Simulation summary

[hybrid DFT (HSE06)] quartz (SiO₂) in No. 154, Re substituting for Si, charge +2, spin 1/2, about C2 symmetry, nucleus: O with 1 Si at 1.73 Å and 1 Re at 1.77 Å, 1.77 Å from the atom with the most spin, mean of 2 alike: a_iso(¹⁷O) = -6.65 MHz, electron–nuclear dipolar coupling constant T for ¹⁷O (A∥ = A_iso + 2T) = -18.3 MHz, electric quadrupole interaction constant eQV_zz/h of O-17 = -4.50 MHz, EFG asymmetry parameter η = 0.51, ∫(ρ↑ − ρ↓) dV over the atom's Voronoi cell = 0.095 electrons, s-projected spin magnetization within the atom's PAW sphere = 0.001 electrons
[r²SCAN+rVV10] OH adsorbed on AlN(10-10), with one OH on each top Al and one H on each top N, coverage 1.08 per nm², reacted: OH2 (with H from the surface, unbound) (remark: not checked against measurements; the surface is metastable, as it has a lower form; other products may be lower): energy change on reactive adsorption of the gas-phase molecule (negative if exothermic) = -1.06 eV
[HSE06 on r²SCAN geometries] Pmc21 MgZnO₂ doped with 2.6×10^21 cm^-3 Al on Zn sites (12.5% substitution), atomically ordered alloy, neutral dopants on a regular lattice, r2SCAN cell of the dopant-free crystal, SOC off (remark: this method missed its lab check): E_F − E_VBM = 5.273 eV, absorption-edge blueshift = 1.457 eV, m*_opt (electrons) = 0.554 m_0, unscreened plasma frequency = 2.57 eV
[DFT (r2SCAN)] amorphous In-Zn mixed oxide with a molar In-to-Zn ratio of 1:1, O atom (bonded to 3 In and 1 Zn; 3.37 Å from the defect) at an O vacancy holding one H (charge +1; as H on metal; the missing O was bonded to 2 In and 2 Zn; nearest metals Zn at 1.9 Å, In at 2.1 Å, Zn at 2.6 Å, In at 3.0 Å and In at 3.6 Å) (remark: not checked against measurements; a learned potential made the glass; without the cell's charged background, about 0.2 eV higher per unit of positive charge; with the core hole its sign may differ): ΔE_B(O 1s, initial state) with respect to the pristine-film O average = 0.13 eV, initial-state O 1s core-level binding energy shift relative to the same atom in the defect-free structure = -0.02 eV